First-principles data

Within HSE06 on r2SCAN geometries, an O atom (neighbours Zn at 2.07 Å (which has 4 O), In at 2.10 Å (5 O), In at 2.18 Å (5 O), In at 2.32 Å (4 O); 2.56 Å from the defect) at an O vacancy (charge +1; the missing O was bonded to 2 In, 1 Ga and 1 Zn; nearest metals Zn at 2.2 Å, In at 2.3 Å, In at 2.3 Å, Ga at 2.5 Å and Zn at 3.3 Å) in amorphous InGaZnO4 (remark: not checked against measurements; a learned potential made the glass; the structure isn't a minimum in HSE06; it may ionize in a larger cell; this form is never the stable one in HSE06) is found to have a Fermi contact coupling A_iso of ¹⁷O of -100 MHz, a smallest-magnitude principal value of the ¹⁷O hyperfine tensor of -89.0 MHz, an intermediate-magnitude principal value of the ¹⁷O hyperfine tensor of -89.0 MHz and a ¹⁷O hyperfine tensor eigenvalue of greatest magnitude of -121 MHz. An O atom (neighbours Ga at 1.86 Å (which has 3 O), Ga at 1.96 Å (5 O), Ga at 2.05 Å (6 O), Ga at 2.19 Å (5 O); 2.83 Å from the defect) at an O vacancy (charge +1; the missing O was bonded to 3 Ga; nearest metals Ga at 1.8 Å, Ga at 2.0 Å, Ga at 2.3 Å, Ga at 3.2 Å and Ga at 3.7 Å) in a-GaZnO (Ga:Zn = 5:1) was studied in LAK on r2SCAN geometries (remark: not checked against measurements; a learned potential made the glass; this form is never the stable one in HSE06), where its Fermi contact coupling A_iso of ¹⁷O equals -64.7 MHz, its smallest-magnitude principal value of the ¹⁷O hyperfine tensor equals -55.3 MHz, its intermediate-magnitude principal value of the ¹⁷O hyperfine tensor equals -55.4 MHz and its ¹⁷O hyperfine tensor eigenvalue of greatest magnitude equals -83.5 MHz. An O atom (neighbours Zn at 1.86 Å (which has 3 O), Ga at 1.94 Å (6 O), Zn at 1.97 Å (4 O); 2.3 Å from the defect) at interstitial H (charge 0; as H on metal; nearest metals Zn at 1.7 Å, Zn at 2.6 Å, Ga at 2.9 Å, Ga at 3.2 Å and Zn at 3.3 Å) in amorphous mixed oxide of indium, gallium and zinc in the atomic proportions 1:2:1 was studied in DFT (r2SCAN) (remark: a learned potential made the glass; the structure isn't a minimum in HSE06; this form is never the stable one in HSE06), where its Fermi contact coupling A_iso of ¹⁷O equals -59.0 MHz, its smallest-magnitude principal value of the ¹⁷O hyperfine tensor equals -17.0 MHz, its intermediate-magnitude principal value of the ¹⁷O hyperfine tensor equals -17.0 MHz and its ¹⁷O hyperfine tensor eigenvalue of greatest magnitude equals -142 MHz. An O atom (neighbours Ga at 1.83 Å (which has 4 O), In at 1.98 Å (5 O), In at 2.13 Å (6 O); 1.99 Å from the defect) at an O vacancy (charge +1; the missing O was bonded to 1 In, 1 Ga and 2 Zn; nearest metals Zn at 1.9 Å, Zn at 1.9 Å, Ga at 2.0 Å, In at 2.4 Å and In at 3.3 Å) in amorphous mixed oxide of indium, gallium and zinc in the atomic proportions 2:3:1 was studied in HSE06 on r2SCAN geometries (remark: not checked against measurements; a learned potential made the glass; the structure isn't a minimum in HSE06; this form is never the stable one in HSE06), where its Fermi contact coupling A_iso of ¹⁷O equals -29.8 MHz, its smallest-magnitude principal value of the ¹⁷O hyperfine tensor equals -19.9 MHz, its intermediate-magnitude principal value of the ¹⁷O hyperfine tensor equals -20.3 MHz and its ¹⁷O hyperfine tensor eigenvalue of greatest magnitude equals -49.2 MHz. An O atom (neighbours Zn at 1.94 Å (which has 4 O), Zn at 1.99 Å (4 O), Zn at 2.02 Å (4 O), Zn at 2.06 Å (5 O); 2.35 Å from the defect) at interstitial H (charge 0; as H on metal; nearest metals Zn at 1.7 Å, Zn at 1.8 Å, Zn at 1.9 Å, Zn at 2.8 Å and Zn at 3.5 Å) in a-GaZnO (Ga:Zn = 1:2) was studied in HSE06 on r2SCAN geometries (remark: a learned potential made the glass; the structure isn't a minimum in HSE06; this form is never the stable one in HSE06), where its Fermi contact coupling A_iso of ¹⁷O equals -47.3 MHz, its smallest-magnitude principal value of the ¹⁷O hyperfine tensor equals -21.5 MHz, its intermediate-magnitude principal value of the ¹⁷O hyperfine tensor equals -21.9 MHz and its ¹⁷O hyperfine tensor eigenvalue of greatest magnitude equals -98.6 MHz. An O atom (neighbours Ga at 1.88 Å (which has 4 O), Ga at 1.89 Å (4 O), Ga at 1.90 Å (3 O); 3.1 Å from the defect) at an O vacancy (charge +1; the missing O was bonded to 2 In, 1 Ga and 1 Zn; nearest metals Ga at 1.8 Å, In at 2.2 Å, In at 2.6 Å, Zn at 2.7 Å and Ga at 3.7 Å) in amorphous mixed oxide of indium, gallium and zinc in the atomic proportions 3:1:2 was studied in DFT (r2SCAN) (remark: not checked against measurements; a learned potential made the glass; it may ionize in a larger cell; this form is never the stable one in HSE06), where its Fermi contact coupling A_iso of ¹⁷O equals -65.6 MHz, its smallest-magnitude principal value of the ¹⁷O hyperfine tensor equals -56.0 MHz, its intermediate-magnitude principal value of the ¹⁷O hyperfine tensor equals -56.3 MHz and its ¹⁷O hyperfine tensor eigenvalue of greatest magnitude equals -84.4 MHz. Within HSE06 on r2SCAN geometries, an O atom (neighbours Ga at 1.82 Å (which has 3 O), Zn at 1.96 Å (4 O), Zn at 2.15 Å (4 O), Zn at 2.26 Å (4 O); 2.37 Å from the defect) at an O vacancy (charge +1; the missing O was bonded to 2 Ga and 1 Zn; nearest metals Ga at 1.7 Å, Ga at 1.8 Å, Zn at 2.2 Å, Zn at 3.0 Å and Ga at 3.0 Å) in a-GaZnO (Ga:Zn = 2:1) (remark: not checked against measurements; a learned potential made the glass; this form is never the stable one in HSE06) is found to have a Fermi contact coupling A_iso of ¹⁷O of -38.0 MHz, a smallest-magnitude principal value of the ¹⁷O hyperfine tensor of -27.3 MHz, an intermediate-magnitude principal value of the ¹⁷O hyperfine tensor of -27.7 MHz and a ¹⁷O hyperfine tensor eigenvalue of greatest magnitude of -58.8 MHz. An O atom (neighbours In at 2.11 Å (which has 6 O), In at 2.23 Å (5 O), In at 2.26 Å (6 O), In at 2.48 Å (6 O); 2.39 Å from the defect) at interstitial H (charge 0; as H on metal; nearest metals In at 2.2 Å, In at 2.6 Å, Ga at 2.6 Å, In at 2.7 Å and In at 3.0 Å) in amorphous In-Ga-Zn oxide (In:Ga:Zn = 4:1:1) was studied in HSE06 on r2SCAN geometries (remark: a learned potential made the glass; the structure isn't a minimum in HSE06; this form is never the stable one in HSE06), where its Fermi contact coupling A_iso of ¹⁷O equals -22.2 MHz, its smallest-magnitude principal value of the ¹⁷O hyperfine tensor equals 1.8 MHz, its intermediate-magnitude principal value of the ¹⁷O hyperfine tensor equals 2.4 MHz and its ¹⁷O hyperfine tensor eigenvalue of greatest magnitude equals -70.7 MHz. An O atom (neighbours Ga at 1.88 Å (which has 4 O), Ga at 1.89 Å (3 O), Ga at 1.92 Å (4 O); 2.89 Å from the defect) at an O vacancy (charge +1; the missing O was bonded to 3 Ga; nearest metals Ga at 1.8 Å, Ga at 1.8 Å, Ga at 1.9 Å, Ga at 3.4 Å and Ga at 3.5 Å) in amorphous Ga2O3 was studied in HSE06 on r2SCAN geometries (remark: not checked against measurements; a learned potential made the glass; this form is never the stable one in HSE06), where its Fermi contact coupling A_iso of ¹⁷O equals -59.7 MHz, its smallest-magnitude principal value of the ¹⁷O hyperfine tensor equals -47.5 MHz, its intermediate-magnitude principal value of the ¹⁷O hyperfine tensor equals -47.6 MHz and its ¹⁷O hyperfine tensor eigenvalue of greatest magnitude equals -84.1 MHz. Within LAK on r2SCAN geometries, an O atom (neighbours Ga at 1.95 Å (which has 5 O), Zn at 2.08 Å (4 O), In at 2.15 Å (4 O), In at 2.46 Å (6 O); 2.68 Å from the defect) at an O vacancy (charge +1; the missing O was bonded to 1 In, 1 Ga and 1 Zn; nearest metals Ga at 1.7 Å, Zn at 2.0 Å, In at 2.1 Å, In at 3.3 Å and Zn at 3.4 Å) in amorphous mixed oxide of indium, gallium and zinc in the atomic proportions 2:1:2 (remark: not checked against measurements; a learned potential made the glass; the structure isn't a minimum in HSE06; this form is never the stable one in HSE06) is found to have a Fermi contact coupling A_iso of ¹⁷O of -56.0 MHz, a smallest-magnitude principal value of the ¹⁷O hyperfine tensor of -40.8 MHz, an intermediate-magnitude principal value of the ¹⁷O hyperfine tensor of -41.3 MHz and a ¹⁷O hyperfine tensor eigenvalue of greatest magnitude of -85.9 MHz. An O atom (neighbours Zn at 1.92 Å (which has 4 O), Zn at 2.01 Å (4 O), In at 2.18 Å (4 O), In at 2.21 Å (6 O); 3.31 Å from the defect) at an O vacancy (charge +1; the missing O was bonded to 2 In and 2 Zn; nearest metals In at 1.7 Å, Zn at 2.0 Å, Zn at 2.3 Å, Ga at 3.0 Å and In at 3.1 Å) in amorphous In-Ga-Zn oxide (In:Ga:Zn = 1:1:4) was studied in LAK on r2SCAN geometries (remark: not checked against measurements; a learned potential made the glass; this form is never the stable one in HSE06), where its Fermi contact coupling A_iso of ¹⁷O equals -40.6 MHz, its smallest-magnitude principal value of the ¹⁷O hyperfine tensor equals -31.6 MHz, its intermediate-magnitude principal value of the ¹⁷O hyperfine tensor equals -31.8 MHz and its ¹⁷O hyperfine tensor eigenvalue of greatest magnitude equals -58.6 MHz. Within LAK on r2SCAN geometries, an O atom (neighbours In at 2.07 Å (which has 3 O), Zn at 2.09 Å (4 O), In at 2.12 Å (5 O), In at 2.23 Å (6 O); 3.03 Å from the defect) at an O vacancy (charge +1; the missing O was bonded to 2 In and 1 Zn; nearest metals In at 1.5 Å, In at 2.5 Å, Zn at 2.7 Å, Ga at 3.2 Å and In at 3.5 Å) in amorphous mixed oxide of indium, gallium and zinc in the atomic proportions 3:1:1 (remark: not checked against measurements; a learned potential made the glass; this form is never the stable one in HSE06) is found to have a Fermi contact coupling A_iso of ¹⁷O of -57.3 MHz, a smallest-magnitude principal value of the ¹⁷O hyperfine tensor of -43.5 MHz, an intermediate-magnitude principal value of the ¹⁷O hyperfine tensor of -43.9 MHz and a ¹⁷O hyperfine tensor eigenvalue of greatest magnitude of -84.5 MHz.